Simulation summary

| Formula | Space group | System | Functional | Result |
|---|---|---|---|---|
| BaPt₂ZnIn | I-4m2 | - | r2SCAN meta-GGA | bulk modulus K 85 GPa |
| Ga₃AlSb₄ | P-43m | - | GW (G0W0 from r2SCAN) | theoretical band gap 1.1 eV |
| SrZr₃O₄F₆ | Fm-3m | - | HSE06 hybrid DFT | theoretical E_g (direct) 6.40 eV; theoretical band gap in the presence of spin-orbit coupling 6.40 eV |
| Rb₂LaBiTe₄ | P2/m | - | r2SCAN+rVV10 | Rb 4p electron count per atom (filled states) 6.0; rubidium 4p band centre (filled states only, valence band top at zero) -10.78 eV; La 5d electron count per atom (filled states) 1.8; La 4f electron count per atom (filled states) 0.2; lanthanum 4f band centre (filled states only, valence band top at zero) -0.55 eV; Bi 6s electron count per atom (filled states) 2.0 |
| Ba₂Ir₃PdSb₄ | P-4m2 | antimony-121 Mössbauer spectra | r2SCAN meta-GGA | average isomer shift relative to InSb 1.41 mm/s |
| Sc3In3UTe8 | R-3m | - | r2SCAN+rVV10 | average volume per atom 32 Å³/atom |
| Tl₆ICl₅ | C2/m | - | r2SCAN + spin-orbit coupling | valence-band spin splitting Δ_v 0.00 meV; k-linear spin-splitting coefficient of the valence band 0.00 eV Å; spin splitting of the conduction band 0.00 meV; conduction-band spin-splitting coefficient α 0.00 eV Å |
| TaSb₃O₈ | Pc | - | r2SCAN meta-GGA | m_e* at 2° from a 0.43 mₑ; electron effective mass along b 0.54 mₑ; electron effective mass at 2° from the normal to the ab plane 1.1 mₑ |
| MnPd₂Cu | P4/mmm | - | r2SCAN meta-GGA | formation enthalpy -0.4 eV atom⁻¹ |
| CoVTe4 | Pmn21 | - | r2SCAN+rVV10 | net magnetic moment μ 0.2 μB/atom |
| C₁₃H₂₁ClO₄ | P-1 | - | r2SCAN+rVV10 | single-crystal elastic constant C24 -1.5 GPa; single-crystal elastic constant C25 0.4 GPa; single-crystal elastic constant C26 -3.5 GPa; single-crystal elastic constant C34 -0.2 GPa; single-crystal elastic constant C35 0.8 GPa; single-crystal elastic constant C36 -1.3 GPa |
| CuNi2Co3S8 | R3m | - | r2SCAN meta-GGA | theoretical band gap 0.0 eV |
| Ti₂AuN MAX phase | - | - | r2SCAN meta-GGA | reflectivity (450 nm) 51 %; reflectivity (550 nm) 55 %; reflectivity (633 nm) 50 %; reflectivity (650 nm) 50 % |
| Ba₄Sb₂O₉ | P6₃/m | - | r2SCAN meta-GGA | hole effective mass in the ab plane 3.1 mₑ |
| Pt₅Si | C2/m | - | r2SCAN meta-GGA | N_5d(E_F) of Pt in states/(eV·Pt atom) 0.69; N_3p(E_F) of Si in states/(eV·Si atom) 0.15 |
| Cs₂NaAsS₄ | C2/m | - | HSE06 hybrid DFT | theoretical band gap 3.1 eV |